Simulation summary

HSE gives Au substituting for Ag (6-fold site) in Ag5Se4 (I4/m) (1 in 15) (remark: doubtful: it includes the strain energy of another functional's geometry) an energy of substitution of 0.21 eV. GGA-PBEsol gives Be2HgZnSe4 (Cm) a B0 of 65 GPa.